First-principles data

HfZrO4 (P-4m2), +1% biaxial strain in the (110) plane, other dimensions held
functional: GW (G0W0 from PBE)
calculated smallest direct gap: 5.850 eV

AlB5P6 (Cm), +1.6% uniaxial strain along [100]
functional: PBEsol
calculated smallest direct gap: 1.394 eV